Simulation summary

Calculations on perovskite-phase BaZrO3 with 2 yttrium substituted for barium and 1 barium vacancy for every 8 formula units (minimum-energy configuration among those tried, full stress relaxation, space group 25, pseudocubic axes a ≤ b ≤ c, no domain walls, at 0 K, fixed strain) with LDA (remark: not checked against measurements) yield a dielectric constant along c between fields of ±1 MV/cm of 31.4, a field-induced polarization at 1 MV/cm along the c axis of 2.69 μC/cm² and an energy stored per unit volume in a 1 MV/cm field parallel to c of 1.35 J/cm³.